Simulation summary

cubic CsRbPtCl6(110) slab (F-43m), 14.7 Å film / HSE06@PBE / electron affinity: 4.60 eV
tetragonal Fe3Co (P4/mmm), Mn at the Co position (Mn_Co), 25% Mn / LDA (VWN) / density of states within about 0.4 eV of the Fermi level: 1.028 states/eV per atom / spin polarisation near the Fermi level: 13.52 % / net spin moment of the cell: 33.46 μB / largest spin moment on one atom: 2.339 μB
monoclinic ScAlGaN3(010) slab (C2/c), 13.9 Å film / r2SCAN / calculated smallest direct gap: 2.032 eV
tetragonal Ga3P2As(100) slab (I-4m2), 7.8 Å film / PBEsol / electron affinity: 4.17 eV
KNaMg2As2 (P4mm), neutral Mg vacancy, 24-atom cell, from the pure elements / PBE (remark: doubtful: it includes the strain energy of another functional's geometry) / defect formation energy: 2.85 eV
TiNiSi2, thin film exposing the (001) face, about 10 Å thick (on the ordered crystal's own axes), with Hf for the outermost Ti / PBEsol / mean distance to the nearest neighbour: 2.352 Å / height between the outermost atoms: 8.080 Å / distance from a replaced site to the nearest atom of the rest of the film: 2.574 Å
hexagonal SbVS4 (P-6m2), Hg at the Sb position (Hg_Sb), 1 in 4 / PBE+D3(BJ) / lattice constant a: 3.375 Å / lattice constant c: 11.32 Å / mean distance from the doped site to its 6 nearest neighbours: 2.634 Å / change in volume per atom: -3.481 %
TaNbMo2Se8, freestanding sheet / r2SCAN / work function: 5.63 eV
GeBi2SeTe3 (R3m), sheet, 1 layer / PET-MAD-S 1.6 (machine-learned potential) (remark: doubtful: it includes the strain energy of another functional's geometry) / energy of formation: -0.24 eV/atom
orthorhombic ordered PdGe0.5Si0.5(100) slab (Pmn21), 3.5 Å film / PBEsol / mean distance to the nearest neighbour: 2.329 Å / distance between the film's outermost nuclei: 2.429 Å / shortest distance between two atoms: 2.270 Å
orthorhombic CaZn3Pd2 (Cmmm) / PET-OMat-S (machine-learned potential) / transverse speed of sound in a polycrystal: 2.325 km/s / elastic Debye temperature: 295.8 K
Hg3SeTe2 (P3m1), (11-20) surface, 6.8 Å film / PBE (remark: doubtful: it includes the strain energy of another functional's geometry) / surface energy: 0.16 J/m2
trigonal ordered Mg0.5Zn0.5O(11-20) slab (P3m1), 4.9 Å film / PBEsol / ionization energy: 5.74 eV
monoclinic ZrS2(001) slab (P21/c), 6.2 Å film / PBEsol / electron affinity: 5.20 eV
cubic Ba2ZrSnO6 (Fm-3m) / r2SCAN / mean electron mass: 0.45 m_e
MgV2O6 (C2/m), (110) surface, 6.5 Å film / PBE / electron affinity: 4.92 eV